DFT results

compound; symmetry; case; theory; remark; result
zinc oxide; -; indium–sodium complex (In(Zn)–Na(Zn)), charge 0, atom: Na with 4 O at 2.15 to 2.21 Å, part of the defect; PBEsol ΔSCF on r2SCAN geometries; such values missed their lab check, which had only other elements; Na 1s BE shift referenced to the sodium-on-zinc defect with charge -1 0.41 eV
Cu2O; Pn-3m; Na on Cu's site next to Zn on Cu's site, charge -1, atom: Na with 4 O at 2.16 to 2.48 Å, part of the defect; r2SCAN ΔSCF; such values missed their lab check, which had only other elements; "Na 1s BE shift referenced to the sodium-on-copper defect with charge 0 -0.68 eV; initial-state contribution to the Na 1s core-level shift relative to substitutional Na on the Cu site in charge state 0 -0.70 eV; final-state contribution to the Na 1s core-level shift relative to Na on the Cu site in charge state 0 0.02 eV"